formula; system; functional; mean distance from H to 4 Si neighbours (for the defect's H) [Å]
zinc-blende SiC; H interstitial, 3C stacking, center with charge -1 and full tetrahedral symmetry; RPBE at r2SCAN's lattice; 1.816